DFT results

Formula & Space group & System & Functional & Remark & Result & observed \\
\hline
MgIr₈ & I4/mmm & (110) surface, 11.5 Å film & HSE06 hybrid DFT & doubtful: it includes the strain energy of another functional's geometry & surface formation energy 3.1 J m⁻² & - \\
V₂AuS₄ & Imm2 & - & vdW-DF3-opt1 & - & density of states within about 0.4 eV of the Fermi energy 0.609 states/eV per atom & - \\
Ca2Nb2O7 & Fd-3m & - & PBE0 & - & computed largest eigenvalue gap in the neighborhood of the Fermi level 3.672 eV; computed highest occupied to lowest unoccupied eigenvalue gap 3.672 eV & Ca2Nb2O7 (phase not stated): band gap 4.3 eV (powder) \\
In₄AlP₄Sb & I-4m2 & Ge-for-P substitution (next to 4 In), 1 in 12 & HSE06 hybrid DFT & - & computed largest eigenvalue gap in the neighborhood of the Fermi level 0.736 eV; computed highest occupied to lowest unoccupied eigenvalue gap 0.000 eV & - \\